| Formula | Symmetry | Case | Functional | Remark | Substitution energy E_sub [eV] |
|---|---|---|---|---|---|
| pyrargyrite (Ag₃SbS₃) | R3c | point defect Sn_Sb, on 1 of 6 sublattice sites | PBE | - | 0.10 |
| AgLiCl₂ | I4₁/amd | point defect Hg_Ag, on 1 of 8 sublattice sites | r2SCAN | doubtful: it includes the strain energy of another functional's geometry | 1.04 |
| ordered GaSe₀.₅S₀.₅ | P6̄m2 | point defect Ge_Ga (next to 1 Ga and 3 S), on 1 of 16 sublattice sites | MACE-MPA-0+D3(BJ) (machine-learned potential) | - | 1.16 |
| Sn₂CdBeP₄ | I4̄ | point defect Ga_Sn (site 1 of 2), on 1 of 8 sublattice sites | r2SCAN | - | -0.06 |
| ordered W₀.₅Mo₀.₅O₃ | Cmcm | vanadium atom occupying a W lattice site, on 1 of 4 sublattice sites | PBE | doubtful: it includes the strain energy of another functional's geometry | 1.56 |
| TiTaSi4 | C2 | Sc substituting for Ti, 1 in 5 | PET-MAD-S 1.6 (machine-learned potential) | - | 0.25 |
| In₃AsSb₂ | Cm | point defect Si_Sb, biaxial ε_∥ = +2.25% on (001), doping level 1/10 | PBE | doubtful: it includes the strain energy of another functional's geometry | 1.10 |
| Al₁₁La₃ | C2/m | point defect Sn_Al (12-fold site), on 1 of 22 sublattice sites | PBEsol | - | -0.01 |